Calculated properties

We ran DFT-r2SCAN on hole self-trapping in orthorhombic ZnMg2Se2S (Cmc21, no. 36) and found that its polaron binding energy is 0.06 eV, its trap level above the valence band edge is 1.27 eV and its lattice distortion energy is 1.21 eV.
When a self-trapped hole in Sn(SO3)2 (P21/c) is calculated with DFT-r2SCAN, the polaron binding energy is 1.05 eV, the trap level above the valence band edge is 2.67 eV, the lattice distortion energy is 1.62 eV and the barrier height for site-to-site hopping is 0.49 eV.
When an electron trapped by its own lattice distortion in chalcopyrite AlGaAs2 (I-42d, no. 122) is calculated with DFT-r2SCAN (remark: no self-trapped carrier was found), the polaron binding energy is 0.00 eV.
We ran DFT-r2SCAN on hole self-trapping in cubic RuVAs (F-43m, no. 216) (remark: no self-trapped carrier was found) and found that its polaron binding energy is 0.00 eV.
When an electron trapped by its own lattice distortion in orthorhombic MgB4 (Pnma, no. 62) is calculated with DFT-r2SCAN (remark: no self-trapped carrier was found), the polaron binding energy is 0.00 eV.
When an electron trapped by its own lattice distortion in monoclinic Ag2PO3F (C2/c, no. 15) is calculated with DFT-r2SCAN (remark: no self-trapped carrier was found), the polaron binding energy is 0.00 eV.
We ran DFT-r2SCAN on a self-trapped electron in AgBi3O2(PO4)2 (P1) and found that its polaron binding energy is 0.75 eV, its depth of the level below the bottom of the conduction band is 2.04 eV, its lattice distortion energy is 1.29 eV and its barrier height for site-to-site hopping is 0.42 eV.
We ran DFT-r2SCAN on hole self-trapping in triclinic WCu2O4 (P-1, no. 2) and found that its polaron binding energy is 0.15 eV.